crystal  case  method  remark  result
CO adsorbed on the Si-terminated TaSi2(10-12) surface precovered with 15.7 Si atoms/nm²  surface cell area 1.53 nm²  rev-vdW-DF2  an adsorbed state may be short-lived; the layer has a lower arrangement that the search missed; the layer is metastable  nearest surface Si distance from adsorbate C 1.99 Å; d(C–O) in the adsorbate 1.20 Å
CH2C(C)NCCHN adsorbed on Co/Si-terminated CoSi2(110)  -  rev-vdW-DF2  -  nearest surface Si distance from adsorbate C 1.85 Å; nearest surface Co distance from adsorbate C 1.92 Å; nearest surface Si distance from adsorbate N 1.75 Å; nearest surface Co distance from adsorbate N 1.91 Å; maximum C–C bond distance in the adsorbate 1.49 Å; maximum C–N bond distance in the adsorbate 1.42 Å